First-principles data

DFT-PBEsol gives MgZrRhZn (F-43m) a bulk modulus of 126 GPa.
DFT-PBEsol predicts that BaPd₂Ga (R-3m) has a density of states within about 0.2 eV of the Fermi level of 0.471 states/eV per atom and a mean Fermi velocity of 5.099 10⁵ m/s.
BEEF-vdW gives a (11-20)-oriented surface of NaCuBrI (P3m1) (film thickness 8.7 Å) an electron affinity of 3.1 eV.
DFT-r2SCAN gives a (010)-oriented surface of Ta₃W₂Mo (Cmmm) (film thickness 13.6 Å) a density of states within about 0.2 eV of the Fermi level of 0.796 states/eV per atom.
PET-OMat-S (machine-learned potential) gives the In_Ga defect in Ga₂Al₂AsSb₃ (P-4m2) (site fraction 1/8) a substitution energy of 0.1 eV.
DFT-r2SCAN gives CaSnS₂ (P4/mmm) a bulk modulus of 60 GPa.
optB88-vdW gives a (110)-oriented surface of Y₅PtAu₄ (P4/mmm) (film thickness 10.0 Å) a work function of 3.6 eV.
DFT-PBEsol predicts that a (001)-oriented surface of wolframite-type gallium tantalate (film thickness 9.9 Å) has an ionization energy of 7.0 eV.